Simulation summary

ZnCu2Hf2 (P4/mbm)
functional: r2SCAN
mean atomic volume: 16.4 Å^3/atom

Ba6Sb2AsS (P21/c)
functional: r2SCAN+rVV10
shortest Ba–S distance: 3.11 Å
shortest Ba–As distance: 3.15 Å
shortest Ba–Sb distance: 3.49 Å

In12CuCa4 (Im-3m)
functional: r2SCAN
average QTAIM atomic volume of Ca: 15.0 Å^3
average QTAIM atomic volume of Cu: 17.3 Å^3
average QTAIM atomic volume of In: 29.0 Å^3

ZnH2Cl2 (P42/mmc)
functional: r2SCAN+rVV10
energy above hull (E_hull): 6 meV atom⁻¹
E_coh: 2.65 eV atom⁻¹
mass per unit volume: 2.54 g/cc

Sr2Pt3InGe4 (P-4m2)
functional: r2SCAN
principal EFG component V_zz at the Sr site: 2.27 ×10²¹ V/m²
(V_xx − V_yy)/V_zz at the Sr site: 0.72
Sr NQCC (absolute value): 16.7 MHz
max. NQR freq. (Sr): 2.67 MHz
principal EFG component V_zz at the In site: -7.60 ×10²¹ V/m²
(V_xx − V_yy)/V_zz at the In site: 0.00

C17H11LaO11 (P-1)
functional: r2SCAN+rVV10
average QTAIM atomic volume of La: 18.0 Å^3
average QTAIM atomic volume of H: 4.7 Å^3
average QTAIM atomic volume of C: 8.6 Å^3
average QTAIM atomic volume of O: 16.0 Å^3

BiNiY (P63mc)
functional: r2SCAN
intraband plasma frequency: 1.05 eV
square root of the mean-square Fermi velocity: 3.15 ×10⁵ m/s
interconnect figure of merit ρλ: 210 ×10⁻¹⁶ Ω m²
lowest plasma frequency ω_p: 0.75 eV
Drude plasma energy (maximum over directions): 1.16 eV
ρλ along the most favorable axis: 197 ×10⁻¹⁶ Ω m²

(H3O)(HF)F (P21/c)
functional: r2SCAN+rVV10
elastic constant C11: 19.9 GPa
elastic constant C12: 14.6 GPa
elastic constant C13: 11.5 GPa
elastic constant C22: 32.4 GPa
elastic constant C23: 18.5 GPa
elastic constant C33: 32.7 GPa